1. Mg2PtAl (P63/mmc): PBEsol (remark: without LO-TO splitting) highest-frequency Γ mode without LO–TO splitting 344 cm⁻¹
2. TiCoCuAl (Pmmm): OFR2 formation energy from the elements -0.33 eV atom⁻¹
3. ScAlN$_{2}$ (P$\bar{4}$m2), external pressure of 1.5 GPa: SCAN volume 12.2 A^3/atom
4. AlBiO$_{3}$ (C2/m), under biaxial strain of +2% in the (001) plane, other dimensions fixed: DD-r2SCANH calculated E$_{g}$^dir 5.257 eV
5. Pt$_{5}$Sn (C2/m): HSE06 N(E) within ~0.4 eV of E$_{F}$ 0.553 states/eV per atom
6. ReRh$_{2}$ (Cmcm): PBEsol incompressibility 344 GPa
7. CdHg$_{4}$SSe$_{4}$ (Imm2): PBEsol (remark: without LO-TO splitting) highest-frequency Γ mode without LO–TO splitting 233 cm⁻¹
8. Ba$_{2}$LiAuAs$_{2}$ (P$\bar{6}$m2): PET-OMat-S (machine-learned potential) lowest ω$_{opt}$(Γ) (< 0 if imaginary) 61.65 cm⁻¹
9. CdTa$_{3}$B$_{8}$ (P6/mmm): PBEsol (remark: without LO-TO splitting) highest-frequency Γ mode without LO–TO splitting 849 cm⁻¹
10. LaCu$_{4}$In (F$\bar{4}$3m): PET-OMat-S (machine-learned potential) formation energy from the elements -0.22 eV atom⁻¹
11. CsZnInBr$_{2}$Cl$_{4}$ (C2): PBEsol calculated bandgap energy 3.30 eV
12. BaCa$_{2}$Se$_{2}$S (Imm2): r2SCAN+SOC calculated bandgap energy 2.39 eV
13. orthorhombic BeSiN2 (Pna21), at 10 GPa: HSE06 calculated E$_{g}$^dir 6.653 eV
14. hexagonal diamond silicon (P6$_{3}$/mmc), (11$\bar{2}$0) plane strained biaxially by +1%: HSE06 lowest ω$_{opt}$(Γ) (< 0 if imaginary) 112.0 cm⁻¹
15. PdNiIn$_{2}$ (Fm$\bar{3}$m): LDA lowest ω$_{opt}$(Γ) (< 0 if imaginary) 101.7 cm⁻¹
16. Ba$_{2}$ZnAgN (P4/mmm): PBEsol (remark: without LO-TO splitting) highest-frequency Γ mode without LO–TO splitting 630 cm⁻¹
17. BaZrF$_{6}$ (barium hexafluorozirconate) (Fm$\bar{3}$m): PBEsol incompressibility 44 GPa
18. Li$_{2}$YSbTe$_{4}$ (P2/m): PBEsol incompressibility 36 GPa
19. FeRhCoSi (F-43m), -1% uniaxial strain along [001]: LDA total magnetic moment per atom 1.13 μB/atom
20. Sr$_{2}$CaMoO$_{6}$ (C2/m): HSE06+BSE ground-state direct-exciton binding energy 1.234 eV, lowest bright exciton energy 3.075 eV
21. PtCoSi2 (P21): PBEsol formation energy from the elements -0.53 eV atom⁻¹
22. zincblende beryllium sulfide, external pressure of 4.5 GPa: TASK calculated bandgap energy 4.21 eV; vs observed: BeS (F-43m) at ambient pressure: band gap = 5.5 eV
23. WO$_{2}$ (tungsten dioxide) (Fm$\bar{3}$m), (001) plane strained biaxially by +1%: r2SCAN lowest ω$_{opt}$(Γ) (< 0 if imaginary) -247.3 cm⁻¹
24. Mn2Fe3 (Fmmm): PBEsol N(E) within ~0.2 eV of E$_{F}$ 1.321 states/eV per atom, spin polarisation near the Fermi level 46.85 %, largest atomic spin magnetic moment 2.233 μ_B